Calculations on the (10-11) surface of BaMg2P2O8 (P-3) (4.0 Å film) with PBEsol yield an electron affinity of 2.21 eV.
With r2SCAN+SOC, we obtain for a neutral Ta-site vacancy (VTa) (next to 2 Ta and 6 W) in MoW₃Ta₃ (R3m, #160) (28-atom cell) a near-Fermi-level density of states (DOS, window half-width ≈ 0.4 eV) of 0.664 states/eV per atom.
With r2SCAN+SOC, we obtain for the (11-20) surface of TaNbW4 (P-3m1) (9.0 Å film) (remark: doubtful: it includes the strain energy of another functional's geometry) a surface energy σ of 3.18 J/m^2.
Calculations on ZrSi2O6 (C2/c) with MACE-MPA-0 (machine-learned potential) yield a lowest ω_opt(Γ) (< 0 if imaginary) of 98.77 cm^-1.
With HLE16, we obtain for WZnCd₂O₆ (P2₁/c, #14) a hole eff. mass (directional harmonic avg.) of 6.561 m0.
Calculations on a Fe dopant on a Cr site (FeCr) in GaCo₂Cr Heusler alloy (1 in 8) with r²SCAN yield a substitution energy E_sub of -0.67 eV.
With r2SCAN+D4, we obtain for a neutral H vacancy (site 3 of 4) in AgCN4H4 (P-1) (40-atom cell, from the pure elements) a formation energy of 1.88 eV.
With LDA, we obtain for CuKH₂ (I-42d, #122) a formation energy from the elements of -0.26 eV/atom.
With HSE12s, we obtain for a (110)-oriented CuRu₂NbTa₂ surface (P4mm, #99) (6.4 Å film) a calculated VBM–CBM gap of 0.00 eV.
Calculations on a Ti dopant on a Sc site (TiSc) in Sc₂LaMg₉ (C2/m, #12) (1 in 6) with r²SCAN yield a substitution energy E_sub of 0.79 eV.
With PBEsol, we obtain for ZrTiPd (I4mm) a θD^el of 326.6 K.
Calculations on a Si dopant on an In site (SiIn) in wolframite NbInO₄ (1 in 4) with vdW-DF2 (remark: doubtful: it includes the strain energy of another functional's geometry) yield a substitution energy E_sub of 0.29 eV.
Calculations on Al₆Rh₃WNb₂ (Cmmm, #65) with PBEsol yield an atomic volume of 14.5 Å³/atom.
With r2SCAN+SOC, we obtain for the (11-20) surface of Sc2ZrN2 (R-3m) (8.0 Å film) (remark: doubtful: it includes the strain energy of another functional's geometry) a surface energy σ of 2.16 J/m^2.
Calculations on a neutral interstitial Ar atom (Arᵢ) in RhLiSe₂ (P-3m1, #164) (36-atom cell) with r²SCAN yield a median photon energy of the optical transitions of 2.388 eV.
Calculations on InRh₂Ba (R-3m, #166) with r²SCAN yield an atomic volume of 26.0 Å³/atom.
Calculations on a (110)-oriented NbRuO₄ surface (I4₁md, #109) (7.2 Å film) with HSE06 (remark: doubtful) yield a calculated VBM–CBM gap of 0.97 eV.
With HSE06, we obtain for Al₄CuPt (C2/m, #12) a near-Fermi-level density of states (DOS, window half-width ≈ 0.4 eV) of 0.289 states/eV per atom.
Calculations on Bi substituting for Cd in Ca2CdAsSb (Cmc21) (1 in 6) with HSE06 yield a substitution energy E_sub of 2.24 eV.
With MACE-MPA-0 (machine-learned potential), we obtain for the (100) surface of Mg5La2Sc (I4/mmm) (10.0 Å film) a surface energy σ of 0.71 J/m^2.
Calculations on the (110) surface of Sc4AuSe3 (P2/c) (9.8 Å film) with r2SCAN+SOC (remark: doubtful: it includes the strain energy of another functional's geometry) yield a surface energy σ of 1.13 J/m^2.
Calculations on Al2GaB3N6 (P31m) with PBEsol yield a crystal density of 3.996 g/cc, a mean nearest-neighbour (NN) spacing of 1.645 Å, a length of lattice vector a of 4.945 Å, a lattice parameter c of 4.713 Å, an average distance between Al and its 4 nearest neighbours of 1.824 Å and an average distance between Ga and its 4 nearest neighbours of 1.873 Å.
With PET-OMAD-S (machine-learned potential), we obtain for ordered LaP₀.₈Sb₀.₂ (C2/m, #12) a formation energy from the elements of -1.34 eV/atom.
With r²SCAN, we obtain for La2Cu4As2P (C2221) a crystal density of 6.898 g/cc, a mean nearest-neighbour (NN) spacing of 2.525 Å, a length of lattice vector a of 5.828 Å, a b lattice parameter of 20.20 Å, a lattice parameter c of 5.828 Å and an average distance between P and its 4 nearest neighbours of 2.514 Å.
With r²SCAN, we obtain for In₂GaN₃ (Cc, #9) an average distance between In and its 4 nearest neighbours of 2.161 Å.
With r²SCAN, we obtain for Fe substituting for Ni in NbNi2Al5 (C2/m) (1 in 8) a length of lattice vector a of 5.570 Å, a b lattice parameter of 5.568 Å, a lattice parameter c of 7.634 Å, an average distance from the impurity site to the 12 nearest atoms of 2.553 Å and a volume change per atom of -0.191 %.
Calculations on a slab model of the (110) surface of InZn₂Mg₃ (about 9 Å thick (on the ordered crystal's own axes), with Ag for the outermost Mg) with HSE06 (remark: doubtful) yield a near-Fermi-level density of states (DOS, window half-width ≈ 0.2 eV) of 0.360 states/eV per atom.
Calculations on a slab model of the (11-20) surface of Zn₂HgS₃ (about 8 Å thick (on the ordered crystal's own axes)) with LDA yield an electron affinity of 4.31 eV.
Calculations on a P dopant on a Sb site (PSb) (site 2 of 3) in Ga₃InAsSb₃ (Pm, #6) (1 in 12) with LC-ωPBE (remark: doubtful) yield a calculated largest energy gap near the Fermi level of 4.148 eV and a calculated energy separation between the highest filled and lowest empty states of 4.148 eV.
With PBEsol, we obtain for an Er dopant on a Sc site (ErSc) in thortveitite-type Sc₂Si₂O₇ (1 in 8) a total spin moment ms of the cell of 3 Bohr magnetons and a largest single-site spin moment (m_max) of 2.874 Bohr magnetons.
Calculations on a neutral Te-site vacancy (VTe) (next to 3 Mg and 1 Zn) in Zn₂CdMgTe₄ (R3m, #160) (32-atom cell, from the pure elements) with MACE-MPA-0 (machine-learned potential) yield a formation energy of 3.57 eV.
With MACE-MPA-0 (machine-learned potential), we obtain for Sc4CN (C2/m) a lowest ω_opt(Γ) (< 0 if imaginary) of 168.7 cm^-1.